Computed values

1. amorphous SiO2 surface with an OH density of 4.1 nm⁻², reaction O-[C3H9Si]* + AlH3(NMe3) → O-AlH2(NMe3)* + [C3H9Si]H (AlH3(NMe3) = trihydrido(trimethylamine)aluminium) at a full inhibitor layer of (dimethylamino)trimethylsilane (bound by SiMe3(NMe2) + H* → SiC3H9* + C2H7N; 2.8 per nm²), less one molecule per cell,, 1.45 nm² surface unit cell: rev-vdW-DF2//r2SCAN+rVV10 (remark: not checked against measurements; one patch of a glass that a learned potential made; the slab has a lower form) reaction energy with the products still adsorbed, referenced to the separated reactants -0.82 eV, ΔE_r for non-interacting reactants going to non-interacting products -0.36 eV
2. amorphous HfO2 surface with an OH density of 6.7 nm⁻², reaction MoCl5 → MoCl4* + Cl* at a full inhibitor layer of trimethoxy(propyl)silane (bound by Si(nPr)(OMe)3 + H* → SiC5H13O2* + CH4O; 2.5 per nm²), 1.19 nm² surface unit cell: HSE06-D3(BJ)//r2SCAN+rVV10 (remark: not checked against measurements; a product has no bond to the surface, and might desorb; a surface atom is drawn up, over an unknown barrier; one patch of a glass that a learned potential made) reaction energy with the products still adsorbed, referenced to the separated reactants -2.70 eV
3. bare TiN(100), reaction Ru(EtCp)(NC4H4) → C11H12NRu* + H* (by C-H scission, on the surface's metal atoms; Ru(EtCp)(NC4H4) = (ethylcyclopentadienyl)(pyrrolyl)ruthenium) at a full inhibitor layer of bis(dimethylamino)dimethylsilane (bound by SiMe2(NMe2)2 → SiC4H12N* + C2H6N*; 1.1 per nm²), 1.78 nm² cell: r2SCAN+rVV10 (remark: not checked against measurements) reaction energy with the products still adsorbed, referenced to the separated reactants 0.43 eV
4. W(110) (clean surface), reaction Hf(NMe2)4 → Hf(NMe2)3* + NMe2* (Hf(NMe2)4 = tetrakis(dimethylamido)hafnium) at a full inhibitor layer of phenylphosphonic acid (bound by PhPO3H2 → PC6H6O3* + ½ H2; 2.0 per nm²), 1.48 nm² surface unit cell: r2SCAN+rVV10 (remark: not checked against measurements; other bonds change too) reaction energy with the products still adsorbed, referenced to the separated reactants -0.65 eV
5. Ru(0001) (clean surface), reaction Cu(hfac)2 → C10HCuF12O4* + H* (by C-H scission; Cu(hfac)2 = bis(hexafluoroacetylacetonato)copper) at a full inhibitor layer of (dimethylamino)trimethylsilane (bound by SiMe3(NMe2) → SiC5H14N* + ½ H2; 1.9 per nm²), 1.57 nm² surface unit cell: rev-vdW-DF2//r2SCAN+rVV10 (remark: not checked against measurements; the inhibitors move aside, over an unknown barrier) reaction energy with the products still adsorbed, referenced to the separated reactants -0.81 eV
6. Cu(111) (clean surface), reaction Hf(MeCp)2Me2 → Hf(MeCp)Me2* + MeCp* (Hf(MeCp)2Me2 = dimethylbis(methylcyclopentadienyl)hafnium), 1.48 nm² surface unit cell: optB88-vdW//r2SCAN+rVV10 (remark: not checked against measurements) reaction energy with the products still adsorbed and the surface annealed, referenced to the separated reactants -0.77 eV
7. Si(100)-(2×1), with one H on each dimer atom, carrying the product of Mo(PhEt)2 → Mo(PhEt)* + PhEt (with further changes of bonds), reaction MoH2(PhEt)* + H2 → MoH3(PhEt·H)*, 1.18 nm² surface unit cell: optB88-vdW//r2SCAN+rVV10 (remark: not checked against measurements; the precursor's own reaction is doubtful) reaction energy with the products still adsorbed, referenced to the separated reactants 0.44 eV
8. amorphous MoO3 with 4.1 × 10¹⁴ OH/cm² (model of Mo native oxide), reaction O-H* + MoO2Cl2 → O-MoO2Cl* + HCl at a full inhibitor layer of acetic acid (bound by AcOH + OH* → C2H3O2* + H2O; 4.1 per nm²), less one molecule per cell,, 1.46 nm² surface unit cell: r2SCAN+rVV10 (remark: not checked against measurements; a structure isn't fully relaxed; one patch of a glass that a learned potential made; the reference layer relaxed to a lower form) ΔE_r for non-interacting reactants going to non-interacting products -0.11 eV